{"formula": "NH4(Cl2)(HCl)Cl", "sg": "Cm, #8", "xc": "optB86b-vdW", "E_f [eV/atom]": -0.56}
{"formula": "CaZn3Ga2", "sg": "Cmmm", "xc": "DFT-r2SCAN", "E_f [eV/atom]": -0.27}
{"formula": "GaThSbO6", "sg": "P312, #149", "xc": "BEEF-vdW", "E_f [eV/atom]": -2.32}
{"formula": "Cs4NaI3", "sg": "Pm-3m, #221", "xc": "DFT-r2SCAN", "E_f [eV/atom]": -1.26}
{"formula": "BaHg2Bi", "sg": "Fm-3m, #225", "xc": "r2SCAN+rVV10", "E_f [eV/atom]": -0.58}
{"formula": "Zr2Ag", "sg": "I4/mmm, #139", "xc": "DFT-PBEsol", "E_f [eV/atom]": -0.12}
{"formula": "XeCl2", "sg": "Ibam", "xc": "r2SCAN+D3", "E_f [eV/atom]": -0.15}
{"formula": "Bi4GaB11S24", "sg": "P1", "xc": "r2SCAN+rVV10", "E_f [eV/atom]": -0.45}